Simulation summary

isolated slab with 8 metal-atom layers built from bulk ferroelectric Pca21 ZrO2 in the (001) orientation, polarization along c, 1 OH⁻ adsorbed on the positive surface and 1 H⁺ on the negative surface per 27 Å² cell
functional: LDA on r2SCAN+rVV10 geometries
remark: not checked against measurements; rough, as the bare film leaves this phase
reaction energy relative to the bare film per pair of charges added to the surfaces, with uptake of H2O (negative if favorable): -1.280 eV